According to r²SCAN, the (110) surface of MgGa2SnN4 in Pmn21 has a surface energy of 1.59 J/m2.
According to r2SCAN+rVV10, the (0001) surface of Li2BaMg2Ge2 in R-3m has a surface energy of 0.85 J/m2.
According to r²SCAN, the (10-11) face of RbLi6TaO6 in R-3m, no. 166 has a surface energy of 0.63 J/m2.
At the r²SCAN level, the (10-13) surface of SrCa5O6 in P-3m1 shows a surface energy of 0.89 J/m2.
At the GGA-PBEsol level, the (011) face of TiV2C2 in Immm, no. 71 shows a surface energy of 2.87 J/m2.
At the r2SCAN+rVV10 level, the (21-30) surface of TaS in P63/mmc shows a surface energy of 0.87 J/m2.
At the r²SCAN level, the (10-13) face of Pt2B in P6_3/mmc, no. 194 shows a surface energy of 1.28 J/m2.
At the r²SCAN level, the (131) face of VW4Mo4 in Fmmm, no. 69 shows a surface energy of 3.55 J/m2.